Calculated properties

| crystal | symmetry | theory | result |
|---|---|---|---|
| C<sub>14</sub>H<sub>28</sub>Cu<sub>2</sub>O<sub>20</sub> | P-1, triclinic | r2SCAN+rVV10 | modulus of rigidity 14.9 GPa; Young modulus 38.9 GPa; lateral contraction ratio ν 0.31; calculated density 2.04 g/cm³; bulk modulus 31.3 GPa; elastic anisotropy index Aᵁ 0.86 |
| C<sub>10</sub>H<sub>8</sub>O<sub>4</sub>N<sub>6</sub> | P-1, triclinic | r2SCAN+rVV10 | density of states effective mass for electrons 4.0 m₀; effective conduction band density of states (300 K) 2e+20 cm^-3; spacing of the two lowest CBs 0.21 eV; effective hole mass 6.6 m₀; density-of-states mass m<sub>d</sub>* for holes 6.6 m₀; hole effective density of states (Nv) at 300 K 4.2e+20 cm^-3 |
| Sr<sub>2</sub>P<sub>2</sub>TeO<sub>9</sub> | P-1, triclinic | r²SCAN | CBM effective mass 1.80 m₀ |
| intermetallic CaMgAg | Pnma, orthorhombic | r²SCAN | Ag 4d orbital occupancy per atom 9.9; E<sub>F</sub>-referenced center of mass of the occupied Ag 4d partial DOS -5.21 eV |
| SrGd<sub>2</sub>O<sub>4</sub> (strontium gadolinium oxide) | Fd-3m, cubic | r²SCAN | valence-band separation E<sub>v1</sub> − E<sub>v2</sub> within the VBM spin channel 0.24 eV |
| Y<sub>3</sub>Ga<sub>5</sub>SiO<sub>14</sub> | P3, trigonal | r2SCAN shifted to the HSE06 gap | ordinary refractive index at 589 nm 1.86; refractive index for 589 nm light polarised parallel to the c-axis 1.88 |
| intermetallic NiRh<sub>2</sub>Pt | P4mm, tetragonal | r²SCAN | formation enthalpy 0.0 eV per atom |
| intermetallic Pd<sub>3</sub>Cu<sub>2</sub>Au<sub>8</sub> | P2/m, monoclinic | r²SCAN | ħω_p (intraband, unscreened) 5.30 eV; unscreened plasma energy (minimum over polarisation directions) 4.98 eV; plasmonic quality factor −ε<sub>1</sub>/ε<sub>2</sub> at 633 nm 0.56; opaque-surface solar absorptance α<sub>sol</sub> 32 %; daylight transmission at 10 nm thickness 31 %; width of the photon-energy range with hyperbolic dispersion 0.00 eV |